HSE06@PBE run on Ge₃Si₂Sn in Imm2, (010) face, 18.0-Å-thick slab passivated with hydrogen finished: electron affinity = 3.4 eV
PBE run on calcium fluoride, slab cut parallel to the (010) plane, around 7 angstroms thick, outermost fluorine swapped out for bromine finished: electron affinity = 2.8 eV
r2SCAN+rVV10 run on chalcopyrite magnesium silicon arsenide, (110) face, thickness t = 8.4 Å finished: electron affinity = 4.3 eV
PBE0@PBE run on wurtzite gallium nitride in P6₃mc, (112̄0) face, thickness t = 11.1 Å finished: electron affinity = 3.3 eV [experiment: GaN (P63mc): electron affinity = 4.06 eV (approximate)]
PBEsol run on ordered Ga₀.₅Al₀.₅N in P4̄m2, (100) face, thickness t = 7.9 Å finished: electron affinity = 3.8 eV
HSE06@PBE run on alumina in P3₁21, (0001) face, thickness t = 11.0 Å finished: electron affinity = 3.1 eV [experiment: Al2O3 (amorphous): electron affinity = 3 eV]
PBE run on CdHfCl6 in R3, sheet, 1 layer finished: electron affinity = 4.3 eV
PBEsol+D3(BJ) run on Hg5Se2Te3 in R3m, (11-20) surface, 9.2 Å film finished: electron affinity = 4.5 eV
LDA run on Ag₂BaSe₄Ti in I222, (001) face, thickness t = 12.6 Å finished: electron affinity = 4.6 eV
r2SCAN run on rocksalt rubidium fluoride, (001) face, thickness t = 23.0 Å finished: electron affinity = 0.3 eV
PBEsol run on wurtzite AlP in P63mc, (11-20) surface, 9.7 Å film finished: electron affinity = 4.0 eV
PBE run on SnGe5 in P3m1, (11-20) surface, 6.3 Å film, hydrogen-capped finished: electron affinity = 3.7 eV